DFT results

- dinickel silicide in Pnma, carbon in an interstitial position paired with the nickel vacancy, Ni vacancy at Wyckoff 4c, nearest Si neighbor at 2.32 Å: PBEsol (remark: not checked against measurements) formation energy relative to that of C's most stable site (extreme Ni-rich limit, where a native defect costs no energy) 2.05 eV, formation energy relative to that of C's most stable site (extreme Si-rich limit, where a native defect costs no energy) 0.28 eV, formation energy relative to that of C's most stable site (chemical potentials midway between their two extremes) 0.57 eV
- Al6Re in Cmcm, carbon in an interstitial position paired with the aluminum vacancy, Al(8g) vacancy: RPBE (remark: not checked against measurements) formation energy relative to that of C's most stable site (extreme Al-rich limit, where a native defect costs no energy) 2.59 eV, formation energy relative to that of C's most stable site (extreme Re-rich limit, where a native defect costs no energy) 1.24 eV, formation energy relative to that of C's most stable site (chemical potentials midway between their two extremes) 1.45 eV